Simulation summary

DFT (LDA) run on Zr2AlN [P63/mmc] finished: density of electronic states g(E) within roughly 0.4 eV on either side of the Fermi level = 0.383 states/eV per atom
DFT-PBE run on BAlAsSb [Pmm2] finished: density of electronic states g(E) within roughly 0.4 eV on either side of the Fermi level = 0.101 states/eV per atom
DFT-r2SCAN run on Cu₅Al [P2/m] finished: density of electronic states g(E) within roughly 0.4 eV on either side of the Fermi level = 0.298 states/eV per atom
DFT-PBEsol run on Nb₃Te₄ [P6₃/m] finished: density of electronic states g(E) within roughly 0.4 eV on either side of the Fermi level = 0.435 states/eV per atom
DFT-PBE run on PdNi2 [I4/mmm] finished: density of electronic states g(E) within roughly 0.4 eV on either side of the Fermi level = 1.484 states/eV per atom, spin polarisation near the Fermi level = -64.53 %, largest atomic spin magnetic moment = 0.746 Bohr magnetons
DFT-PBEsol run on Zr₂W₃Ti₃Si₈ [Pmm2] finished: density of electronic states g(E) within roughly 0.4 eV on either side of the Fermi level = 0.564 states/eV per atom
DFT-r2SCAN run on Ga3AlAs2Bi2 [Pm], Si substituting for Ga (site 3 of 3), 16.7% Si finished: density of electronic states g(E) within roughly 0.4 eV on either side of the Fermi level = 0.155 states/eV per atom
DFT-PBE run on ScTaPbGe₃ [C2] finished: density of electronic states g(E) within roughly 0.4 eV on either side of the Fermi level = 0.424 states/eV per atom
MS2 run on B1 HfC finished: density of electronic states g(E) within roughly 0.4 eV on either side of the Fermi level = 0.124 states/eV per atom
DFT (LDA) run on C15 TaCo₂ finished: density of electronic states g(E) within roughly 0.4 eV on either side of the Fermi level = 1.482 states/eV per atom, spin polarisation near the Fermi level = -5.86 %, largest atomic spin magnetic moment = 0.190 Bohr magnetons
rSCAN run on HfZrCN [R3m], neutral Zr vacancy defect (VZr), 28 atoms/cell finished: density of electronic states g(E) within roughly 0.4 eV on either side of the Fermi level = 0.163 states/eV per atom
DFT-PBE run on Sc₂PBr₃ [P4/mmm], Te on the P site (TeP), 1-in-4 replacement finished: density of electronic states g(E) within roughly 0.4 eV on either side of the Fermi level = 0.286 states/eV per atom
DFT-r2SCAN run on SnSi₅ [P3̄m1], In on the Si site (InSi) (site 4 of 5), 1-in-30 replacement finished: density of electronic states g(E) within roughly 0.4 eV on either side of the Fermi level = 0.092 states/eV per atom
DFT-PBEsol run on Ba₃HfNb₂O₉ [P4/mmm], neutral Ba vacancy defect (VBa) (site 2 of 2), 30 atoms/cell (remark: doubtful: the average over energy may be far from the value at the Fermi level itself, and can even change the other way) finished: density of electronic states g(E) within roughly 0.4 eV on either side of the Fermi level = 0.166 states/eV per atom
TPSS run on Mo2Cr2CN3 [P3m1], W substituting for Mo (next to 3 C and 3 N), 25% W finished: density of electronic states g(E) within roughly 0.4 eV on either side of the Fermi level = 0.494 states/eV per atom
DFT-PBEsol run on ordered Ta₀.₅Nb₀.₅Al₃ [C2/m], Sn on the Al site (SnAl) (site 3 of 7), 4.17% Sn substitution finished: density of electronic states g(E) within roughly 0.4 eV on either side of the Fermi level = 0.189 states/eV per atom
PBE+D3(BJ) run on ordered Ba₀.₅Sr₀.₅Al₄ [C2/m] finished: density of electronic states g(E) within roughly 0.4 eV on either side of the Fermi level = 0.288 states/eV per atom
DFT-PBEsol run on CaPt₅ [P6/mmm], Sr on the Ca site (SrCa), 1-in-6 replacement finished: density of electronic states g(E) within roughly 0.4 eV on either side of the Fermi level = 0.667 states/eV per atom
DFT-PBEsol run on Ba₂LaCu₂TaO₈ [P4/mmm], neutral interstitial H atom (Hᵢ), 28 atoms/cell finished: density of electronic states g(E) within roughly 0.4 eV on either side of the Fermi level = 0.172 states/eV per atom
DFT-PBE run on MoGeSi [I4mm] finished: density of electronic states g(E) within roughly 0.4 eV on either side of the Fermi level = 0.175 states/eV per atom
DFT (LDA) run on Ta₂NbC₃ [P3̄m1], neutral C vacancy defect (VC) (next to 6 Ta), 24 atoms/cell finished: density of electronic states g(E) within roughly 0.4 eV on either side of the Fermi level = 0.370 states/eV per atom
DFT-PBEsol run on NiCo2Si6 [P-3m1], neutral O interstitial, 36-atom cell finished: density of electronic states g(E) within roughly 0.4 eV on either side of the Fermi level = 0.244 states/eV per atom
DFT-PBE run on Ti₂CN [Pmmm] finished: density of electronic states g(E) within roughly 0.4 eV on either side of the Fermi level = 0.316 states/eV per atom
DFT-r2SCAN run on ordered TiGe₀.₅Si₁.₅ [C2], neutral Ti vacancy defect (VTi) (next to 3 Ge and 7 Si), 36 atoms/cell finished: density of electronic states g(E) within roughly 0.4 eV on either side of the Fermi level = 0.381 states/eV per atom
DFT-PBEsol run on ordered TiSi₀.₅Ge₀.₅ [Pmmm], Ga on the Si site (GaSi), 12.5% Ga substitution finished: density of electronic states g(E) within roughly 0.4 eV on either side of the Fermi level = 0.631 states/eV per atom
DFT-PBE run on TiNiCuZn [P4mm] finished: density of electronic states g(E) within roughly 0.4 eV on either side of the Fermi level = 0.750 states/eV per atom
DFT (LDA) run on NbWS₄ [Pmma] finished: density of electronic states g(E) within roughly 0.4 eV on either side of the Fermi level = 0.491 states/eV per atom
DFT-PBEsol run on WCrN₂ [P3m1] (remark: doubtful) finished: density of electronic states g(E) within roughly 0.4 eV on either side of the Fermi level = 0.578 states/eV per atom
DFT-PBEsol run on MoSi₃C₄ [P3m1], Sb on the Si site (SbSi) (site 3 of 3), 1-in-12 replacement finished: density of electronic states g(E) within roughly 0.4 eV on either side of the Fermi level = 0.328 states/eV per atom
DFT-PBE run on HfTi₂C₃ [P3̄m1], Zr on the Hf site (ZrHf), 1-in-4 replacement finished: density of electronic states g(E) within roughly 0.4 eV on either side of the Fermi level = 0.159 states/eV per atom
DFT-PBEsol run on α-Fe, Mo on a lattice site (MoFe), 1-in-32 replacement (remark: doubtful) finished: density of electronic states g(E) within roughly 0.4 eV on either side of the Fermi level = 0.866 states/eV per atom, spin polarisation near the Fermi level = 27.43 %, total magnetization of the cell = 65.53 Bohr magnetons, largest atomic spin magnetic moment = 2.328 Bohr magnetons
DFT-PBEsol run on osbornite (TiN), Cl on the N site (ClN), 1-in-16 replacement finished: density of electronic states g(E) within roughly 0.4 eV on either side of the Fermi level = 0.419 states/eV per atom